First-principles data

1. orthorhombic RhNiMgIn [Pmmm]: PBEsol (remark: doubtful: the cell and its end members may not have kept one structure) E_mix (ref. RhNiMg2 and RhNiIn2, both P4/mmm) -85.73 meV atom⁻¹